Q: What does HISS give for CuMoO4 [Cmcm]?
A: The theoretical gap between filled and empty levels is 4.432 eV and the largest spin moment on one atom is 0.817 μB.

Task: estimate the DD-r2SCANH result for a neutral In vacancy (site 2 of 3) in In3AlN4 [Pmn21] (32-atom cell) (remark: doubtful: the moment doesn't fit the electron count, so bands are partly filled on this k-mesh).
Answer: theoretical gap between filled and empty levels 0.000 eV, net spin moment of the cell 2 μB and largest spin moment on one atom 0.585 μB

Q: What does HSE give for Hf substituting for In (site 1 of 6) in In6GaAs5Sb2 [Cm] (1 in 18)?
A: The theoretical gap between filled and empty levels is 0.000 eV.

Task: estimate the r²SCAN result for the neutral Te vacancy in ordered Sn0.5Ge0.5Se0.5Te0.5 [Pm] (32-atom host supercell) (remark: doubtful: the k-points may have missed a band edge, or a crossing of bands).
Answer: theoretical gap between filled and empty levels 0.069 eV

Q: What does PBEsol+D3(BJ) give for an As substitutional on Si in Sn3Ge8Si [P3m1] (sublattice concentration 1/4) (remark: doubtful: the moment doesn't fit the electron count, so bands are partly filled on this k-mesh)?
A: The theoretical gap between filled and empty levels is 0.000 eV.

Q: What does r²SCAN give for GeSb2S4 [R3m]?
A: The theoretical gap between filled and empty levels is 0.199 eV.

Task: estimate the r²SCAN result for a Fe substitutional on Ru in Ba3Ru2NiO9 [P-3m1] (sublattice concentration 1/4) (remark: not the ground state).
Answer: theoretical gap between filled and empty levels 0.000 eV

Task: estimate the RS-DDH result for the neutral Zn vacancy in ZnInGeN3 [P21] (36-atom host supercell).
Answer: theoretical gap between filled and empty levels 1.188 eV, net spin moment of the cell 2 μB and largest spin moment on one atom 0.652 μB

Task: estimate the DFT-LDA result for an Au substitutional on Hg in CdHg2Te3 [I-4m2] (sublattice concentration 1/10).
Answer: theoretical gap between filled and empty levels 0.000 eV

Task: estimate the HISS result for Al substituting for Mo in scheelite-type CaMoO4 [I41/a] (12.5% Al).
Answer: theoretical gap between filled and empty levels 1.119 eV, net spin moment of the cell 3 μB and largest spin moment on one atom 0.632 μB

Task: estimate the GFN1-xTB (tight binding) result for the neutral Ge vacancy (site 1 of 4) in ordered Sn0.125Ge0.75Si0.125 [Amm2] (32-atom host supercell).
Answer: theoretical gap between filled and empty levels 0.000 eV

Q: What does SG4 give for Ga7P3Sb4 [Cm]?
A: The theoretical gap between filled and empty levels is 0.000 eV.

Task: estimate the PBEsol+SOC result for Co substituting for Si in hexagonal diamond Si [P63/mmc] (1 in 36).
Answer: theoretical gap between filled and empty levels 0.000 eV

Task: estimate the rVV10 result for Be substituting for Se in β-InSe [P63/mmc] (1 in 16).
Answer: theoretical gap between filled and empty levels 0.000 eV

Q: What does HSE give for an Al substitutional on Mg in Mg2Pb2SnS5 [C2/m] (sublattice concentration 1/6)?
A: The theoretical gap between filled and empty levels is 0.000 eV.

Task: estimate the HSE result for a neutral F interstitial in CsZnInCl6 [P312] (27-atom cell).
Answer: theoretical gap between filled and empty levels 2.366 eV, net spin moment of the cell 1 μB and largest spin moment on one atom 0.538 μB